Simulation summary

## cubic Li₂PdIn [F4̄3m]
r²SCAN results
D(E) averaged from about 0.2 eV below to about 0.2 eV above EF: 0.358 states/eV per atom
mean Fermi speed: 9.251 10⁵ m/s

## cubic PdAuIn₂ [Fm3̄m], keeping the PdNiIn₂ lattice
GGA-PBEsol results
D(E) averaged from about 0.2 eV below to about 0.2 eV above EF: 0.221 states/eV per atom
mean Fermi speed: 12.35 10⁵ m/s

## Hg2BrI [P42cm], on the lattice of Au2BrI
MS-B86bl results
D(E) averaged from about 0.2 eV below to about 0.2 eV above EF: 0.947 states/eV per atom

## tetragonal InBi [I4/m]
TM results
D(E) averaged from about 0.2 eV below to about 0.2 eV above EF: 0.523 states/eV per atom

## hexagonal Ti₄AlAsN₂ [P6̄m2]
GGA-PBEsol results
D(E) averaged from about 0.2 eV below to about 0.2 eV above EF: 0.461 states/eV per atom
G_VRH: 111.7 GPa
VRH Young's modulus: 275.5 GPa
stiffness matrix element C11: 287.6 GPa
stiffness matrix element C12: 99.53 GPa
stiffness matrix element C13: 115.2 GPa

## Ta4Au [Fmmm], -3% biaxial strain in the (010) plane
r2SCAN+SOC results
D(E) averaged from about 0.2 eV below to about 0.2 eV above EF: 0.868 states/eV per atom

## Zr2TaN3 [Immm]
r2SCAN+D3(BJ) results
D(E) averaged from about 0.2 eV below to about 0.2 eV above EF: 0.337 states/eV per atom

## tetragonal TaNbCu₃Ti₃ [P4mm]
HSE results
D(E) averaged from about 0.2 eV below to about 0.2 eV above EF: 0.733 states/eV per atom